First-principles data

zinc-blende ZnS (F-43m), Ag on Zn's site next to interstitial H, charge 0, atom: S with 3 Zn at 2.29 to 2.31 Å and 1 Ag at 2.42 Å, 2.4 Å from the defect by r2SCAN ΔSCF (remark: such values missed their lab check, which had only other elements) => core-level S 2p binding-energy shift (relative to the perfect crystal) -0.33 eV, initial-state part of the S 2p shift (relative to the perfect crystal) -0.30 eV, final-state (screening) part of the S 2p shift (relative to the perfect crystal) -0.03 eV